Relaxed structures from a DFT study of Hf on Si's site near the interface of pseudomorphic Si0.75Ge0.25 on Si(001)

They can include metastable forms and reference structures, such as a clean host or a free molecule. Learned potentials proposed many of the starting structures, and made any amorphous part.

A periodic cell (Ge30HfSi209), relaxed in HSE06:
240
Lattice="12.174 0 0 0 12.174 0 0 0 32.9198" pbc="T T T"
Si 7.914 0.599 0.678
Si 11.564 1.855 0.684
Si 3.038 3.032 0.704
Si 6.678 4.288 0.682
Ge 10.343 5.474 0.705
Si 1.83 6.683 0.702
Si 5.468 7.926 0.699
Ge 9.12 9.134 0.706
Ge 0.631 10.307 0.683
Si 4.27 11.565 0.706
Si 6.105 6.109 2.046
Ge 0.014 0.026 2.077
Si 3.662 1.215 2.069
Ge 7.31 2.444 2.073
Si 10.971 3.634 2.095
Si 2.406 4.849 2.052
Si 9.75 7.307 2.11
Si 1.231 8.477 2.099
Si 4.854 9.738 2.076
Si 8.469 10.979 2.077
Si 0.604 4.274 3.45
Ge 4.249 5.496 3.43
Si 7.91 6.711 3.425
Si 6.666 10.354 3.446
Si 1.869 0.608 3.452
Si 5.469 1.796 3.451
Si 9.165 3.031 3.462
Si 11.581 7.889 3.462
Si 3.04 9.134 3.456
Ge 10.305 11.568 3.484
Si 6.089 0.003 4.825
Ge 8.533 4.878 4.841
Si 0.005 6.076 4.844
Si 3.609 7.319 4.832
Si 7.288 8.518 4.772
Si 10.971 9.703 4.809
Si 2.467 10.973 4.809
Si 9.723 1.248 4.877
Ge 1.216 2.431 4.853
Ge 4.87 3.625 4.869
Si 7.89 0.649 6.201
Si 11.542 1.819 6.25
Si 10.384 5.463 6.236
Si 1.821 6.68 6.214
Ge 5.479 7.884 6.194
Ge 9.127 9.083 6.179
Ge 0.617 10.358 6.2
Si 4.261 11.616 6.184
Si 3.031 3.047 6.276
Si 6.709 4.252 6.253
Si 12.167 0.013 7.618
Si 3.657 1.22 7.606
Si 7.307 2.438 7.606
Si 10.972 3.644 7.611
Si 2.428 4.876 7.612
Si 6.08 6.051 7.614
Si 9.709 7.25 7.591
Si 1.206 8.496 7.569
Ge 4.881 9.789 7.586
Ge 8.548 10.988 7.588
Si 1.826 0.605 8.955
Si 5.478 1.854 8.965
Si 9.148 3.017 8.961
Si 0.613 4.264 8.987
Si 4.261 5.442 8.973
Si 7.904 6.648 8.961
Ge 11.533 7.926 8.97
Ge 3.006 9.14 8.99
Si 6.718 10.378 8.97
Si 10.378 11.574 9.015
Si 1.238 2.419 10.312
Si 8.517 4.825 10.308
Si 0 6.091 10.343
Ge 7.33 8.533 10.337
Ge 6.117 0.031 10.37
Si 9.732 1.211 10.358
Si 4.866 3.643 10.363
Ge 3.664 7.263 10.397
Si 10.954 9.762 10.404
Si 2.376 10.982 10.365
Ge 11.589 1.796 11.74
Si 3.025 3.008 11.697
Si 6.729 4.226 11.692
Ge 10.319 5.509 11.73
Si 1.772 6.695 11.742
Si 7.953 0.625 11.784
Si 5.523 7.901 11.752
Si 9.14 9.162 11.775
Si 0.609 10.343 11.766
Ge 4.22 11.574 11.76
Si 2.273 4.798 12.992
Si 6.28 6.099 13.013
Si 3.595 1.238 13.143
Si 7.311 2.448 13.121
Si 9.731 7.35 13.144
Si 1.254 8.531 13.123
Ge 10.917 3.647 13.18
Ge 4.892 9.709 13.185
Si 8.534 10.97 13.153
Si 0.006 12.135 13.161
Si 1.812 0.595 14.521
Ge 5.475 1.789 14.519
Si 9.064 3.062 14.545
Si 0.602 4.254 14.524
Hf 4.256 5.487 14.518
Si 7.957 6.709 14.536
Ge 11.577 7.964 14.514
Si 10.353 11.557 14.521
Si 3.015 9.153 14.558
Si 6.745 10.344 14.555
Ge 9.714 1.218 15.919
Ge 1.225 2.431 15.928
Si 8.513 4.881 15.919
Ge 0.02 6.086 15.935
Si 7.319 8.516 15.912
Si 10.946 9.779 15.933
Si 2.42 10.977 15.906
Si 6.091 12.127 15.931
Si 4.923 3.526 16.075
Si 3.603 7.466 16.066
Si 7.878 0.595 17.317
Si 11.554 1.83 17.326
Si 6.738 4.26 17.339
Si 10.327 5.466 17.303
Si 5.51 7.958 17.325
Si 9.131 9.131 17.288
Si 0.605 10.362 17.288
Si 4.25 11.556 17.284
Si 3.053 3.018 17.362
Si 1.823 6.722 17.37
Si 12.172 -0.001 18.668
Si 3.646 1.185 18.69
Si 7.328 2.43 18.69
Si 10.951 3.655 18.675
Si 2.445 4.871 18.685
Si 6.087 6.098 18.664
Si 9.735 7.306 18.655
Si 1.19 8.548 18.69
Si 4.882 9.764 18.684
Si 8.514 10.949 18.666
Si 1.818 0.593 20.042
Si 5.481 1.828 20.028
Si 9.144 3.035 20.049
Si 0.608 4.265 20.028
Si 4.269 5.485 20.033
Si 7.912 6.704 20.023
Si 11.544 7.922 20.037
Si 3.042 9.137 20.024
Si 6.699 10.364 20.045
Si 10.343 11.562 20.022
Si 6.094 0.014 21.399
Si 9.749 1.209 21.397
Si 1.217 2.435 21.385
Si 4.872 3.654 21.386
Si 8.521 4.874 21.384
Si 12.171 6.092 21.384
Si 3.65 7.311 21.385
Si 7.301 8.526 21.389
Si 10.941 9.743 21.395
Si 2.432 10.949 21.399
Si 3.043 3.047 22.741
Si 6.698 4.263 22.744
Si 10.347 5.481 22.743
Si 1.824 6.699 22.741
Si 5.475 7.916 22.744
Si 0.602 10.343 22.75
Si 4.262 11.57 22.746
Si 7.919 0.614 22.755
Si 11.572 1.823 22.75
Si 9.121 9.134 22.754
Si 3.651 1.222 24.101
Si 7.308 2.44 24.106
Si 10.956 3.653 24.102
Si 2.433 4.872 24.098
Si 6.085 6.089 24.1
Si 9.738 7.305 24.103
Si 1.213 8.52 24.106
Si 4.869 9.743 24.102
Si 8.518 10.96 24.112
Si 0.002 12.172 24.108
Si 1.827 0.612 25.462
Si 5.478 1.828 25.457
Si 9.132 3.045 25.463
Si 0.608 4.264 25.458
Si 4.259 5.479 25.456
Si 7.912 6.695 25.459
Si 11.562 7.912 25.463
Si 3.042 9.134 25.457
Si 6.691 10.349 25.464
Si 10.348 11.567 25.465
Si 6.082 0.002 26.818
Si 9.739 1.22 26.823
Si 1.217 2.439 26.818
Si 4.868 3.653 26.813
Si 8.519 4.869 26.819
Si 12.171 6.087 26.82
Si 3.651 7.306 26.811
Si 7.305 8.521 26.817
Si 10.957 9.74 26.82
Si 2.436 10.96 26.816
Si 7.908 0.609 28.175
Si 11.567 1.831 28.178
Si 3.045 3.047 28.173
Si 6.691 4.258 28.175
Si 10.344 5.475 28.176
Si 1.827 6.699 28.171
Si 5.478 7.91 28.167
Si 9.13 9.132 28.176
Si 0.611 10.35 28.173
Si 4.258 11.568 28.177
Si 0.005 0.003 29.53
Si 3.651 1.222 29.535
Si 7.297 2.432 29.535
Si 10.955 3.654 29.541
Si 2.437 4.874 29.529
Si 6.077 6.084 29.529
Si 9.733 7.301 29.528
Si 1.222 8.526 29.53
Si 4.872 9.735 29.523
Si 8.52 10.96 29.533
Si 1.827 0.611 30.892
Si 5.473 1.827 30.9
Si 9.123 3.039 30.89
Si 0.616 4.266 30.889
Si 4.255 5.48 30.896
Si 7.901 6.696 30.881
Si 11.564 7.908 30.875
Si 3.054 9.125 30.887
Si 6.691 10.349 30.886
Si 10.351 11.574 30.883
Si 1.22 2.439 32.25
Si 8.493 4.866 32.232
Si 0.02 6.099 32.24
Si 7.273 8.514 32.237
Si 10.953 9.735 32.214
Si 2.475 10.961 32.234
Si 9.742 1.218 32.255
Si 4.855 3.654 32.259
Si 3.65 7.304 32.262
Si 6.086 12.17 32.252

A periodic cell (Ge30HfSi209, charge +1, net moment 1 μB), relaxed in HSE06:
240
Lattice="12.174 0 0 0 12.174 0 0 0 32.9198" pbc="T T T"
Si 7.917 0.588 0.68
Si 11.566 1.846 0.685
Si 3.04 3.02 0.705
Si 6.68 4.277 0.683
Ge 10.344 5.462 0.706
Si 1.832 6.673 0.7
Si 5.47 7.916 0.698
Ge 9.122 9.124 0.705
Ge 0.633 10.297 0.681
Si 4.274 11.554 0.706
Si 6.107 6.097 2.046
Ge 0.018 0.013 2.078
Si 3.666 1.2 2.071
Ge 7.311 2.429 2.076
Si 10.971 3.619 2.099
Si 2.408 4.836 2.051
Si 9.752 7.294 2.111
Si 1.234 8.465 2.098
Si 4.859 9.725 2.078
Si 8.474 10.965 2.08
Ge 4.253 5.475 3.429
Si 7.913 6.69 3.428
Si 1.875 0.586 3.456
Si 5.474 1.772 3.457
Si 9.167 3.007 3.469
Si 0.609 4.255 3.451
Si 11.586 7.869 3.461
Si 3.045 9.114 3.455
Si 6.673 10.332 3.451
Ge 10.313 11.547 3.488
Ge 8.535 4.855 4.845
Si 0.011 6.055 4.846
Si 3.614 7.296 4.831
Si 7.299 8.494 4.779
Si 10.982 9.678 4.813
Si 2.474 10.947 4.815
Si 6.095 12.147 4.836
Si 9.727 1.22 4.886
Ge 1.223 2.409 4.854
Ge 4.875 3.602 4.87
Si 7.896 0.61 6.216
Si 10.391 5.435 6.237
Si 1.829 6.65 6.216
Ge 5.484 7.852 6.194
Ge 9.143 9.053 6.188
Ge 0.629 10.323 6.21
Si 4.267 11.58 6.196
Si 11.552 1.789 6.25
Si 3.039 3.017 6.279
Si 6.714 4.218 6.259
Si 3.663 1.186 7.611
Si 7.314 2.402 7.615
Si 10.98 3.615 7.608
Si 2.437 4.845 7.615
Si 6.087 6.021 7.616
Si 9.733 7.219 7.602
Si 1.222 8.456 7.586
Ge 4.888 9.745 7.602
Ge 8.556 10.943 7.61
Si 12.172 12.152 7.618
Si 1.83 0.567 8.953
Si 5.484 1.809 8.974
Si 9.162 2.982 8.959
Si 0.623 4.225 8.985
Si 4.273 5.398 8.979
Si 7.918 6.61 8.954
Ge 11.558 7.886 8.998
Ge 3.015 9.102 9.02
Si 6.717 10.329 8.994
Si 10.391 11.541 9.026
Si 1.232 2.376 10.305
Si 8.541 4.798 10.296
Si 9.737 1.179 10.364
Si 4.876 3.603 10.367
Si 0.019 6.032 10.371
Ge 3.686 7.201 10.438
Ge 7.367 8.476 10.358
Si 10.973 9.729 10.419
Si 2.38 10.949 10.378
Ge 6.124 12.158 10.39
Ge 11.591 1.762 11.745
Si 3.032 2.928 11.672
Si 6.759 4.178 11.668
Ge 10.32 5.484 11.74
Si 7.956 0.606 11.79
Si 1.794 6.588 11.801
Si 5.574 7.81 11.799
Si 9.158 9.151 11.793
Si 0.63 10.303 11.787
Ge 4.22 11.524 11.774
Si 7.298 2.423 13.128
Si 2.308 4.616 13.09
Si 6.375 5.956 13.11
Si 9.76 7.343 13.146
Si 3.616 1.199 13.161
Ge 10.9 3.616 13.179
Si 1.285 8.472 13.159
Ge 4.912 9.647 13.219
Si 8.536 10.962 13.16
Si 0.013 12.101 13.176
Hf 3.985 6.347 13.897
Si 1.819 0.567 14.525
Ge 5.407 1.992 14.536
Si 9.041 3.077 14.544
Si 0.557 4.214 14.545
Ge 11.586 7.955 14.537
Si 10.347 11.562 14.53
Si 8.001 6.755 14.565
Si 3.038 9.085 14.629
Si 6.731 10.412 14.572
Si 4.749 4.071 15.679
Si 6.054 0.078 15.904
Ge 9.706 1.238 15.916
Ge 1.231 2.412 15.946
Si 8.505 4.906 15.93
Ge 0.017 6.072 15.948
Si 7.314 8.571 15.921
Si 10.947 9.787 15.939
Si 2.432 10.955 15.941
Si 3.653 7.336 16.22
Si 3.116 3.186 17.202
Si 6.592 4.359 17.189
Si 7.851 0.644 17.302
Si 11.54 1.851 17.327
Si 10.314 5.486 17.315
Si 9.127 9.166 17.298
Si 0.592 10.382 17.301
Si 4.257 11.617 17.278
Si 1.773 6.739 17.423
Si 5.539 8.02 17.375
Si 3.659 1.317 18.589
Si 7.246 2.523 18.59
Si 12.165 0.033 18.667
Si 10.938 3.678 18.676
Si 2.429 4.882 18.689
Si 6.091 6.128 18.666
Si 9.728 7.335 18.66
Si 1.172 8.588 18.713
Si 4.877 9.834 18.696
Si 8.5 10.996 18.657
Si 1.837 0.679 19.977
Si 5.466 1.881 19.992
Si 9.08 3.086 19.988
Si 0.591 4.289 20.032
Si 4.258 5.524 20.023
Si 7.908 6.733 20.028
Si 11.528 7.956 20.048
Si 3.038 9.182 20.025
Si 10.329 11.6 20.015
Si 6.699 10.408 20.05
Si 6.082 0.067 21.379
Si 9.71 1.261 21.358
Si 1.207 2.465 21.379
Si 4.862 3.691 21.374
Si 8.512 4.901 21.379
Si 12.162 6.121 21.384
Si 3.643 7.347 21.38
Si 7.294 8.559 21.386
Si 10.926 9.784 21.394
Si 2.433 11.022 21.36
Si 7.905 0.651 22.741
Si 11.544 1.857 22.722
Si 3.036 3.078 22.732
Si 6.687 4.291 22.737
Si 10.338 5.504 22.739
Si 1.818 6.732 22.735
Si 5.469 7.947 22.74
Si 0.602 10.395 22.721
Si 4.255 11.611 22.73
Si 9.111 9.165 22.753
Si 12.157 0.034 24.088
Si 3.643 1.253 24.094
Si 7.299 2.469 24.101
Si 10.95 3.677 24.094
Si 2.427 4.901 24.092
Si 6.079 6.116 24.095
Si 9.73 7.33 24.097
Si 1.209 8.562 24.084
Si 4.86 9.777 24.089
Si 8.505 10.992 24.102
Si 1.814 0.637 25.447
Si 11.56 7.939 25.448
Si 3.036 9.16 25.445
Si 5.471 1.849 25.453
Si 9.127 3.066 25.457
Si 0.604 4.284 25.451
Si 4.254 5.5 25.451
Si 7.907 6.715 25.455
Si 6.683 10.373 25.456
Si 10.339 11.59 25.455
Si 6.075 0.021 26.814
Si 9.733 1.238 26.817
Si 1.212 2.458 26.812
Si 4.863 3.672 26.81
Si 8.515 4.887 26.815
Si 12.168 6.109 26.808
Si 3.645 7.328 26.802
Si 7.298 8.541 26.809
Si 10.949 9.759 26.81
Si 2.425 10.982 26.805
Si 7.905 0.62 28.17
Si 11.564 1.842 28.173
Si 3.042 3.057 28.169
Si 6.689 4.269 28.171
Si 10.344 5.489 28.168
Si 1.824 6.712 28.164
Si 5.473 7.922 28.161
Si 9.126 9.144 28.169
Si 0.606 10.362 28.165
Si 4.25 11.58 28.17
Si 0.002 0.011 29.526
Si 3.648 1.231 29.532
Si 7.295 2.44 29.532
Si 10.954 3.664 29.536
Si 2.433 4.884 29.524
Si 6.074 6.093 29.524
Si 9.73 7.31 29.523
Si 1.217 8.535 29.524
Si 4.867 9.745 29.518
Si 8.517 10.968 29.529
Si 1.827 0.611 30.89
Si 5.473 1.827 30.898
Si 9.123 3.04 30.887
Si 0.616 4.266 30.887
Si 4.255 5.481 30.893
Si 7.9 6.696 30.878
Si 11.563 7.909 30.872
Si 3.053 9.126 30.883
Si 6.689 10.35 30.882
Si 10.35 11.575 30.881
Si 1.22 2.437 32.249
Si 8.492 4.863 32.231
Si 0.019 6.096 32.239
Si 7.272 8.512 32.234
Si 10.953 9.733 32.213
Si 2.475 10.959 32.233
Si 9.742 1.217 32.254
Si 4.855 3.651 32.258
Si 3.649 7.302 32.259
Si 6.087 12.167 32.252

A periodic cell (Ge60HfSi419, charge +2), relaxed in HSE06:
480
Lattice="12.174 12.174 0 -12.174 12.174 0 0 0 32.9198" pbc="T T T"
Si -0.61 1.852 0.688
Ge -1.83 5.471 0.711
Si 1.831 6.68 0.704
Si -6.704 7.923 0.702
Si 5.47 7.923 0.7
Ge -3.052 9.131 0.71
Ge 9.121 9.131 0.708
Ge 0.632 10.303 0.685
Si -7.902 11.561 0.712
Si 4.272 11.561 0.709
Si -4.256 12.768 0.683
Si 7.915 12.769 0.681
Si -0.608 14.025 0.688
Si -9.135 15.201 0.707
Si 3.039 15.2 0.707
Si -5.493 16.457 0.684
Si 6.679 16.458 0.685
Ge -1.829 17.643 0.708
Si 1.832 18.853 0.704
Ge 0.632 22.478 0.686
Si -6.067 6.106 2.049
Si -6.066 18.279 2.047
Ge 0.015 0.022 2.081
Si -1.205 3.628 2.101
Si 2.406 4.845 2.054
Si -2.421 7.305 2.117
Si 1.233 8.473 2.103
Si -7.315 9.733 2.082
Si 4.858 9.734 2.081
Si -3.7 10.973 2.084
Si 8.471 10.975 2.081
Ge 0.017 12.194 2.082
Si -8.512 13.384 2.076
Si 3.663 13.382 2.074
Ge -4.861 14.613 2.077
Ge 7.31 14.612 2.078
Si -1.202 15.801 2.101
Si 2.408 17.018 2.054
Si -2.421 19.477 2.112
Si 1.234 20.647 2.102
Ge 4.251 5.487 3.429
Si -4.262 6.704 3.432
Ge 4.251 17.663 3.433
Si -4.26 18.876 3.429
Si -3.01 3.022 3.472
Si 0.605 4.268 3.454
Si -0.589 7.886 3.472
Si 3.043 9.128 3.46
Si -5.501 10.345 3.456
Si 6.671 10.346 3.455
Ge -1.862 11.56 3.494
Ge 10.307 11.562 3.489
Si -10.306 12.777 3.462
Si 1.871 12.774 3.461
Si -6.7 13.961 3.456
Si 5.471 13.961 3.459
Si -3.006 15.194 3.473
Si 0.608 16.441 3.454
Si -0.59 20.056 3.466
Si 3.043 21.302 3.46
Ge -3.643 4.87 4.848
Si 3.611 7.309 4.831
Si -4.877 8.508 4.784
Si 7.299 8.508 4.779
Si -1.194 9.698 4.827
Si -9.703 10.966 4.816
Si 2.472 10.963 4.82
Si -6.08 12.167 4.834
Si 6.09 12.165 4.837
Ge -3.636 17.045 4.847
Si 0.012 18.243 4.848
Si 3.613 19.486 4.835
Si -1.197 21.872 4.812
Ge 1.211 2.428 4.863
Si 0.005 6.068 4.85
Si -2.448 13.409 4.89
Si 9.72 13.41 4.888
Ge 1.219 14.598 4.861
Ge -7.301 15.791 4.87
Ge 4.872 15.791 4.873
Si -1.79 5.453 6.244
Si 1.826 6.668 6.216
Ge -6.692 7.873 6.2
Ge 5.484 7.868 6.193
Ge -3.035 9.07 6.198
Ge 0.629 10.357 6.224
Si -7.907 11.605 6.192
Si 4.262 11.605 6.201
Si -4.28 12.802 6.217
Si 7.887 12.807 6.219
Si -1.78 17.624 6.242
Si 1.827 18.844 6.22
Ge -3.034 21.241 6.19
Ge 0.621 22.524 6.207
Si -0.64 1.813 6.263
Si 3.035 3.036 6.279
Si -0.628 13.985 6.261
Si 3.035 15.212 6.283
Si -5.46 16.411 6.256
Si 6.709 16.415 6.263
Si -0.006 0.007 7.622
Si -1.225 3.637 7.628
Si 2.43 4.866 7.615
Si -2.457 7.231 7.612
Si 1.212 8.475 7.581
Ge -7.288 9.777 7.594
Ge 4.889 9.765 7.594
Ge -3.626 10.964 7.613
Ge 8.55 10.964 7.602
Si 0.005 12.19 7.642
Si -8.515 13.385 7.61
Si 3.661 13.387 7.62
Si -4.861 14.6 7.613
Si 7.303 14.601 7.621
Si -1.194 15.809 7.624
Si 2.436 17.041 7.621
Si -6.089 18.213 7.615
Si 6.08 18.215 7.622
Si -2.434 19.412 7.604
Si 1.215 20.661 7.574
Si -4.25 18.787 8.949
Si 0.616 4.234 8.981
Si 4.272 5.411 8.98
Si -4.273 6.638 8.972
Ge -0.624 7.91 8.996
Ge 3.004 9.142 9.004
Si -5.458 10.345 8.997
Si 6.712 10.355 8.991
Si -1.786 11.56 9.027
Si 10.379 11.565 9.02
Si -10.345 12.771 8.96
Si 1.836 12.799 8.987
Si -6.69 14.011 8.967
Si 5.476 14.017 8.985
Si -3.021 15.177 8.971
Si 9.124 15.193 8.996
Si 0.624 16.429 8.998
Si 4.265 17.606 8.988
Ge -0.609 20.078 9
Ge 3.011 21.305 8.996
Si 1.227 2.406 10.319
Si -3.7 4.832 10.348
Ge 7.4 8.501 10.331
Si -3.639 16.991 10.319
Si -0.028 6.032 10.351
Ge 3.673 7.24 10.407
Ge -4.857 8.494 10.375
Si -1.218 9.744 10.422
Si -9.797 10.975 10.365
Si 2.372 10.979 10.374
Ge -6.051 12.192 10.372
Ge 6.125 12.187 10.384
Si -2.43 13.372 10.365
Si 9.726 13.373 10.363
Si 1.261 14.618 10.361
Si -7.299 15.795 10.374
Si 4.867 15.808 10.385
Si 0.043 18.24 10.381
Ge 3.666 19.432 10.407
Si -1.206 21.931 10.404
Ge -0.592 1.78 11.743
Ge -0.573 13.954 11.746
Si -9.152 15.164 11.69
Si -5.434 16.395 11.69
Ge -1.834 17.671 11.732
Ge -1.88 5.494 11.75
Si 1.752 6.608 11.772
Si -6.67 7.865 11.797
Si 5.595 7.852 11.768
Si -3.04 9.156 11.783
Si 0.619 10.327 11.775
Ge -7.949 11.562 11.752
Ge 4.212 11.57 11.758
Si -4.213 12.79 11.779
Si 7.953 12.797 11.796
Si 3.049 15.215 11.764
Si 6.683 16.425 11.758
Si 1.82 18.837 11.795
Si -3.004 21.335 11.796
Si 0.616 22.508 11.77
Si -2.484 7.337 13.146
Si 1.235 8.498 13.149
Si -8.582 13.397 13.131
Si -4.827 14.625 13.111
Si 7.304 14.62 13.129
Si -2.424 19.512 13.14
Si 1.261 20.696 13.122
Ge -1.27 3.63 13.175
Si 2.397 4.668 13.173
Ge -7.289 9.708 13.183
Ge 4.901 9.703 13.199
Si -3.642 10.97 13.154
Si 8.533 10.969 13.159
Si 0.012 12.115 13.175
Si 3.61 13.401 13.164
Ge -1.203 15.822 13.178
Si 2.457 17.029 13.154
Si -5.931 18.108 13.191
Si 6.096 18.233 13.162
Si 0.006 24.296 13.163
Hf 3.834 6.761 13.557
Si 0.573 4.229 14.533
Si -4.279 6.719 14.536
Ge -0.634 7.934 14.535
Si -5.452 10.396 14.546
Si -1.825 11.555 14.524
Si 10.353 11.556 14.529
Si -10.355 12.742 14.518
Si 1.825 12.737 14.525
Ge 5.469 14.002 14.538
Ge -6.725 14.087 14.473
Si -3.073 15.25 14.538
Si 0.658 16.425 14.528
Si 4.266 17.652 14.533
Si -4.196 18.895 14.538
Ge -0.586 20.127 14.52
Si 3.011 9.123 14.635
Si 6.752 10.353 14.579
Si 9.054 15.245 14.552
Si 3.028 21.281 14.556
Ge 1.203 2.404 15.922
Si -3.675 4.902 15.916
Ge 0.014 6.064 15.947
Si 7.324 8.517 15.922
Si -4.872 8.554 15.906
Si -1.237 9.777 15.934
Si -9.747 10.942 15.901
Si -6.109 12.21 15.917
Si 6.085 12.155 15.935
Ge -2.453 13.401 15.913
Ge 9.706 13.397 15.917
Ge 1.234 14.588 15.934
Si -7.32 15.933 15.899
Si 4.87 15.86 15.931
Si -3.632 17.07 15.911
Ge 0.033 18.245 15.936
Si 3.66 19.471 15.911
Si -1.224 21.947 15.932
Si 2.421 10.972 15.972
Si 3.69 7.199 16.105
Si -5.489 16.527 17.249
Si -0.636 1.83 17.331
Si 3.043 3.129 17.265
Si -1.864 5.473 17.308
Si -6.695 7.936 17.267
Si 5.516 7.966 17.336
Si -3.057 9.144 17.285
Si 9.137 9.137 17.293
Si 0.582 10.358 17.307
Si -7.932 11.586 17.26
Si 4.269 11.566 17.305
Si -4.307 12.799 17.296
Si 7.876 12.773 17.32
Si -0.62 14.01 17.324
Si 3.078 15.235 17.312
Si 6.69 16.46 17.29
Si -1.833 17.65 17.309
Si 1.871 18.882 17.316
Si 0.607 22.54 17.284
Si 1.807 6.723 17.38
Si -6.094 6.113 18.647
Si -7.311 9.76 18.633
Si -3.672 10.969 18.65
Si -8.509 13.429 18.616
Si -4.903 14.647 18.622
Si 1.223 20.714 18.648
Si -0.006 0.004 18.662
Si -1.238 3.662 18.673
Si 2.426 4.886 18.701
Si 6.094 6.122 18.681
Si -2.447 7.32 18.652
Si 1.194 8.557 18.697
Si 4.873 9.768 18.692
Si 8.515 10.955 18.665
Si -0.008 12.188 18.67
Si 3.659 13.401 18.662
Si 7.291 14.625 18.653
Si -1.223 15.837 18.67
Si 2.444 17.051 18.67
Si -2.429 19.488 18.655
Si 0.587 4.272 20.034
Si 4.265 5.497 20.033
Si -4.271 6.712 20.013
Si -0.635 7.93 20.032
Si 3.039 9.148 20.035
Si -9.13 9.155 20.006
Si -5.493 10.361 20.008
Si 6.701 10.367 20.044
Si -1.845 11.577 20.013
Si 10.343 11.569 20.021
Si -10.347 12.82 19.992
Si 1.827 12.795 20.018
Si -6.705 14.03 20.002
Si 5.479 14.012 20.025
Si -3.068 15.242 20.002
Si 9.113 15.222 20.025
Si 0.609 16.448 20.02
Si 4.266 17.67 20.021
Si -4.248 18.891 20.031
Si -0.601 20.097 20.011
Si 1.211 2.447 21.38
Si -3.663 4.883 21.375
Si -0.011 6.104 21.385
Si 3.648 7.32 21.39
Si -4.881 8.537 21.374
Si 7.303 8.535 21.392
Si -1.238 9.757 21.384
Si -9.734 10.986 21.357
Si 2.432 10.976 21.387
Si -6.093 12.193 21.362
Si 6.09 12.194 21.392
Si -2.456 13.407 21.363
Si 9.732 13.397 21.379
Si 1.214 14.621 21.376
Si -7.307 15.841 21.384
Si 4.868 15.841 21.38
Si -3.655 17.057 21.381
Si 0.001 18.274 21.376
Si 3.649 19.499 21.37
Si -1.218 21.919 21.375
Si -0.615 1.833 22.737
Si 3.037 3.058 22.737
Si -1.837 5.488 22.738
Si 1.818 6.709 22.741
Si -6.702 7.927 22.734
Si 5.476 7.924 22.746
Si -3.059 9.144 22.741
Si 9.134 9.14 22.744
Si 0.598 10.362 22.735
Si -7.916 11.586 22.727
Si 4.26 11.58 22.743
Si -4.271 12.795 22.73
Si 7.915 12.793 22.748
Si -0.621 14.014 22.724
Si 3.04 15.231 22.735
Si -5.479 16.445 22.741
Si 6.692 16.446 22.74
Si -1.824 17.662 22.735
Si 1.826 18.886 22.732
Si 0.611 22.542 22.723
Si -0.003 0.009 24.094
Si -1.223 3.661 24.095
Si 2.429 4.881 24.097
Si -6.092 6.099 24.094
Si 6.084 6.095 24.1
Si -2.444 7.314 24.095
Si 1.209 8.536 24.096
Si -7.309 9.756 24.088
Si 4.867 9.752 24.099
Si -3.663 10.971 24.096
Si 8.522 10.965 24.102
Si -0.012 12.189 24.09
Si -8.526 13.405 24.093
Si 3.648 13.406 24.097
Si -4.873 14.617 24.095
Si 7.304 14.62 24.1
Si -1.22 15.835 24.093
Si 2.432 17.057 24.092
Si -2.435 19.485 24.097
Si 1.217 20.714 24.087
Si -9.133 9.144 25.448
Si 1.818 12.796 25.45
Si -3.045 3.05 25.458
Si 0.604 4.27 25.455
Si 4.257 5.485 25.455
Si -4.266 6.702 25.455
Si -0.616 7.922 25.454
Si 3.038 9.142 25.453
Si -5.487 10.358 25.454
Si 6.694 10.354 25.458
Si -1.833 11.576 25.454
Si 10.348 11.573 25.459
Si -10.351 12.793 25.452
Si -6.7 14.007 25.453
Si 5.476 14.008 25.455
Si -3.045 15.223 25.453
Si 0.607 16.445 25.451
Si 4.257 17.661 25.452
Si -4.26 18.874 25.456
Si -0.608 20.098 25.45
Si 1.215 2.444 26.813
Si -3.657 4.874 26.815
Si -0.006 6.095 26.814
Si 3.647 7.313 26.808
Si -4.873 8.53 26.81
Si 7.305 8.526 26.813
Si -1.223 9.748 26.812
Si -9.741 10.967 26.81
Si 2.429 10.969 26.808
Si -6.094 12.181 26.814
Si 6.083 12.181 26.813
Si -2.438 13.4 26.817
Si 9.738 13.399 26.818
Si 1.215 14.62 26.812
Si -7.308 15.832 26.811
Si 4.867 15.834 26.81
Si -3.656 17.045 26.814
Si -0.002 18.27 26.811
Si 3.649 19.489 26.805
Si -1.218 21.919 26.814
Si -0.608 1.834 28.176
Si 3.043 3.049 28.172
Si -1.831 5.479 28.172
Si 1.824 6.703 28.169
Si -6.698 7.915 28.164
Si 5.476 7.913 28.165
Si -3.047 9.137 28.172
Si 9.13 9.136 28.172
Si 0.607 10.354 28.168
Si -7.918 11.572 28.174
Si 4.255 11.572 28.171
Si -4.267 12.786 28.171
Si 7.908 12.786 28.172
Si -0.609 14.009 28.174
Si 3.044 15.224 28.17
Si -5.483 16.435 28.172
Si 6.69 16.436 28.172
Si -1.829 17.653 28.169
Si 1.827 18.878 28.167
Si 0.611 22.527 28.17
Si 0.005 0.005 29.529
Si -1.219 3.657 29.539
Si 2.435 4.877 29.527
Si 6.077 6.086 29.527
Si -2.443 7.305 29.525
Si 1.219 8.529 29.527
Si -7.303 9.739 29.522
Si 4.87 9.739 29.52
Si -3.655 10.963 29.532
Si 8.52 10.962 29.531
Si 0.004 12.179 29.527
Si -8.523 13.399 29.534
Si 3.651 13.399 29.532
Si -4.877 14.608 29.534
Si 7.297 14.609 29.533
Si -1.218 15.831 29.537
Si 2.436 17.051 29.526
Si 6.077 18.262 29.527
Si -2.441 19.477 29.525
Si 1.221 20.702 29.528
Si 0.616 4.266 30.89
Si 4.255 5.48 30.896
Si -4.273 6.697 30.881
Si -0.611 7.909 30.874
Si -9.12 9.125 30.887
Si 3.054 9.125 30.885
Si -5.484 10.35 30.887
Si 6.69 10.349 30.884
Si -1.823 11.574 30.883
Si 10.351 11.574 30.883
Si -10.346 12.784 30.893
Si 1.828 12.784 30.891
Si -6.7 14.001 30.901
Si 5.474 14.001 30.9
Si -3.05 15.213 30.89
Si 9.124 15.214 30.891
Si 0.617 16.439 30.889
Si 4.256 17.654 30.896
Si -4.272 18.87 30.88
Si -0.61 20.082 30.875
Si -3.681 4.866 32.234
Si 0.019 6.098 32.241
Si -4.9 8.514 32.238
Si 7.274 8.514 32.236
Si -1.221 9.734 32.215
Si -9.698 10.96 32.237
Si 2.476 10.96 32.235
Si -3.68 17.039 32.232
Si 0.021 18.271 32.241
Si -1.22 21.908 32.215
Si 1.22 2.437 32.251
Si 3.649 7.304 32.262
Si -6.087 12.17 32.257
Si 6.086 12.169 32.253
Si -2.43 13.391 32.256
Si 9.743 13.392 32.256
Si 1.221 14.611 32.251
Si -7.318 15.827 32.26
Si 4.856 15.827 32.26
Si 3.65 19.477 32.263
